First-principles data

Calculations on the band of the Si-O stretch of OH bonded to Si (mixed with the bend of OH bonded to Si; motion of the slab's own bonds; the lower in wavenumber of 2 such; 3 modes per cell) at the reacting site before the step O-H* + Hf(MeCp)2Me(OMe) → O-Hf(MeCp)2Me* + MeOH on hydroxylated α-cristobalite SiO2(101) (single silanols, 4.9 OH/nm²) (lateral cell size 1.6 nm²) with rev-vdW-DF2 yield an average interatomic distance in the bonds that stretch of 1.645 Å.
With r2SCAN+rVV10, we obtain for the band of the Si-H stretch of SiH3 bonded to Si (the higher in wavenumber of 2 such; one mode per cell) at the reacting site after the step SiH3CH3(g) → SiH3* + CH3* (at two bonded surface atoms (bare Si and bare Si)) on Si(110) with adsorbed H covering the rest of the surface (lateral cell size 1.3 nm²) (remark: the product may have lower forms) an average interatomic distance in the bonds that stretch of 1.480 Å and a Cartesian interatomic force constant along the bond of 17.0 eV/Å².